Simulation summary

1. Ca1 Ni1 Pt1 [Imma, #74]: r2SCAN meta-GGA single-crystal elastic constant C11 190 GPa, single-crystal elastic constant C12 77.8 GPa, single-crystal elastic constant C13 97.7 GPa, single-crystal elastic constant C22 235 GPa, single-crystal elastic constant C23 93.2 GPa, single-crystal elastic constant C33 183 GPa